[r²SCAN+rVV10] hexagonal La2O3(0001) with no adsorbates, etch step *LaBr2 + HBr(g) → *LaBr2-Br + H (on 1 O), where Br is shared with La (HBr splitting its H-Br bond; once the site has reacted with 2 HBr), 1.20 nm² cell: slab HOMO energy vs. vacuum before the reaction step = -6.53 eV, slab LUMO energy vs. vacuum before the reaction step = -2.41 eV, outward supercell dipole with surface-bound products minus that of the starting surface = -0.15 e Å
[PBE0-D3(BJ)/SMD//B3LYP-D4] Sc–N bond cleavage in ScF2(H2O)-NHSc(OH)2(H2O) (a cluster model of ScN) by OH⁻ in aqueous solution, 3 further explicit waters, etchant at 1 mol/L, hydrolysis (remark: this method missed its lab check; the change with temperature is unreliable; the metal has fewer neighbors than in many solids, so may react far more easily than its film; the metal may hold too few waters; ωB97M-V's barriers on metals are below measured ones; forms with a further bridge, which can be much lower, were left out): log10 of the reaction rate per bond in 1/s from the Eyring equation at 80 °C with 1 M etchant = 5.6